Relaxed structures from a DFT study of the aqueous half-reaction [Sn(HPO4)(OH)3(H2O)2]⁻ + 2 H⁺ + 2 e⁻ ⇌ [Sn(HPO4)(OH)(H2O)]⁻ + 3 H2O; ligand, in any protonation state: phosphate

They can include metastable forms and fragments. Learned potentials proposed many of the starting structures.

A dissolved species (4 H, 6 O, 1 P and 1 Sn atoms, charge -1, singlet), relaxed in B3LYP-D4 in a continuum of water:
12
pbc="F F F"
Sn -1.73 0.785 -0.864
O -1.192 -0.215 1.053
P 0.24 -0.656 1.424
O 0.748 -1.594 0.24
O 1.143 0.656 1.374
O 0.417 -1.347 2.729
O -0.021 2.009 -0.462
O -0.393 -0.585 -1.831
H 0.502 2.179 -1.262
H 0.359 -1.287 -0.66
H -0.873 -1.228 -2.376
H 0.8 1.284 0.635

A dissolved species (4 H, 6 O, 1 P and 1 Sn atoms, charge -1, singlet), relaxed in B3LYP-D4 in a continuum of water:
12
pbc="F F F"
Sn -0.229 0.558 -2.006
O -0.9 1.349 -0.129
P -0.613 0.773 1.308
O -1.264 -0.71 1.283
O 0.899 0.626 1.48
O -1.317 1.547 2.383
O -0.774 -1.321 -1.222
O 1.834 0.406 -0.887
H -0.406 -2.086 -1.691
H 2.278 -0.448 -1.023
H -1.084 -1.144 0.397
H 1.577 0.451 0.109

A dissolved species (2 H, 5 O, 1 P and 1 Sn atoms, charge -1, singlet), relaxed in B3LYP-D4 in a continuum of water:
9
pbc="F F F"
Sn -0.013 1.491 -1.335
O 2.282 -0.855 1.286
P 1.108 -0.323 0.541
O 0.773 1.192 0.738
O 1.134 -0.443 -1.014
O -0.203 -1.132 1.032
O -1.702 0.488 -0.566
H -0.984 -0.756 0.546
H -2.395 0.338 -1.229

A dissolved species (2 H, 5 O, 1 P and 1 Sn atoms, charge -1, singlet), relaxed in B3LYP-D4 in a continuum of water:
9
pbc="F F F"
Sn 0.541 0.022 1.909
O 1.35 -0.778 0.061
P -0.076 -1.147 -0.568
O -0.933 -1.091 0.785
O -0.096 -2.502 -1.218
O -0.52 0.021 -1.455
O -0.256 1.75 0.511
H 0.39 2.457 0.345
H -0.4 1.268 -0.371

A dissolved species with 12 outer waters (28 H, 18 O, 1 P and 1 Sn atoms, charge -1, singlet), relaxed in B3LYP-D4 in a continuum of water:
48
pbc="F F F"
Sn -2.737 1.602 -0.496
O -2.432 1.133 1.679
P -1.304 0.231 2.199
O -1.453 -1.169 1.456
O 0.063 0.868 1.697
O -1.247 0.009 3.676
O -0.645 2.045 -0.408
O -2.233 -0.459 -0.83
H -0.152 1.919 -1.249
H -1.791 -1.016 0.478
H -2.948 -0.95 -1.296
H -0.084 1.356 0.784
O 2.329 -0.737 2.091
H 1.883 -1.584 1.866
H 1.62 -0.076 1.934
O -0.724 2.224 5.258
H -0.909 1.438 4.693
H 0.217 2.148 5.472
O -0.25 -0.869 -2.58
H -0.95 -0.695 -1.889
H 0.174 0.008 -2.727
O 1.634 -2.479 -1.378
H 1.267 -2.695 -0.492
H 0.945 -1.919 -1.811
O -2.065 -1.8 -4.389
H -1.345 -1.417 -3.825
H -2.22 -1.142 -5.084
O 3.373 1.663 -1.676
H 3.462 0.78 -1.222
H 4.1 1.694 -2.316
O 3.552 -0.727 -0.44
H 3.226 -0.651 0.487
H 2.906 -1.353 -0.853
O 1.199 -0.872 4.755
H 0.318 -0.584 4.431
H 1.746 -0.853 3.944
O 0.727 -2.857 1.253
H -0.103 -2.339 1.376
H 0.581 -3.703 1.703
O 0.886 1.634 -2.717
H 1.83 1.677 -2.405
H 0.82 2.238 -3.472
O -4.03 -1.874 -2.45
H -4.784 -1.33 -2.724
H -3.402 -1.846 -3.214
O -0.265 4.53 0.618
H -0.379 5.159 -0.109
H -0.403 3.639 0.202

A dissolved species with 12 outer waters (28 H, 18 O, 1 P and 1 Sn atoms, charge -1, singlet), relaxed in B3LYP-D4 in a continuum of water:
48
pbc="F F F"
Sn -0.568 0.397 -3.139
O -1.126 1.425 -1.309
P -0.814 0.981 0.15
O -1.431 -0.506 0.268
O 0.706 0.864 0.322
O -1.493 1.844 1.18
O -1.248 -1.343 -2.139
O 1.516 0.213 -2.079
H -0.757 -2.17 -2.361
H 1.874 -0.715 -2.006
H -1.346 -0.99 -0.636
H 1.332 0.484 -1.125
O 2.958 4.074 -0.465
H 2.733 3.526 0.318
H 3.036 3.439 -1.211
O -0.538 -2.151 2.382
H -0.388 -1.522 3.128
H -0.943 -1.601 1.679
O 1.851 -1.522 1.056
H 1.111 -1.948 1.544
H 1.472 -0.639 0.829
O -0.056 2.189 3.469
H 0.823 2.369 3.074
H -0.635 2.085 2.672
O 2.228 2.484 1.778
H 2.994 1.964 2.066
H 1.679 1.857 1.231
O 0.279 -3.602 -2.692
H 1.071 -3.24 -2.225
H 0.011 -4.375 -2.172
O -4.236 2.064 0.737
H -3.268 2.069 0.918
H -4.405 1.126 0.503
O -3.94 -1.502 -2.443
H -4.196 -2.419 -2.62
H -2.948 -1.516 -2.378
O 2.331 -2.276 -1.469
H 2.188 -2.106 -0.495
H 3.261 -2.533 -1.567
O -0.04 -0.364 4.453
H 0.85 -0.525 4.8
H -0.013 0.567 4.108
O -4.266 -0.724 0.217
H -3.306 -0.675 0.404
H -4.283 -1.003 -0.728
O 3.186 2.357 -2.697
H 4.098 2.044 -2.792
H 2.656 1.545 -2.534

A dissolved species with 12 outer waters (30 H, 19 O, 1 P and 1 Sn atoms, charge -1, singlet), relaxed in B3LYP-D4 in a continuum of water:
51
pbc="F F F"
Sn -1.051 0.146 0.322
O 0.104 -0.997 2.045
P 1.581 -1.363 1.908
O 1.729 -2.235 0.579
O 2.389 -0.02 1.662
O 2.208 -2.118 3.044
O 0.677 1.401 0.424
O 0.064 -1.165 -1.004
H 1.035 1.759 -0.426
H 1.091 -1.861 -0.156
H -0.563 -1.826 -1.372
H 1.79 0.642 1.136
O -1.67 1.301 -2.185
H -2.366 0.631 -2.402
H -0.877 1.021 -2.696
O -2.28 -3.749 0.666
H -2.885 -4.495 0.793
H -1.378 -4.104 0.888
O -2.25 3.932 -2.455
H -2.598 4.088 -3.345
H -2.091 2.954 -2.407
O 0.24 -4.638 1.156
H 0.792 -3.894 0.839
H 0.415 -4.648 2.126
O -2.016 -2.851 -1.859
H -2.177 -3.247 -0.96
H -1.914 -3.6 -2.466
O 0.375 4.784 -2.157
H 0.437 5.13 -1.235
H -0.572 4.533 -2.273
O 0.708 0.264 -3.137
H 0.554 -0.362 -2.367
H 0.843 -0.284 -3.923
O 0.595 5.697 0.457
H 0.517 4.907 1.052
H 1.488 6.041 0.612
O 0.939 -4.389 3.839
H 1.404 -3.541 3.621
H 0.19 -4.126 4.396
O 2.9 -0.887 5.392
H 2.65 -1.333 4.547
H 3.157 -1.61 5.983
O -3.521 -0.671 -2.583
H -3.027 -1.499 -2.361
H -3.838 -0.8 -3.489
O 1.818 2.456 -1.875
H 1.483 1.763 -2.484
H 1.282 3.267 -2.053
O 0.267 3.488 2.02
H 0.431 2.692 1.433
H 0.922 3.418 2.73
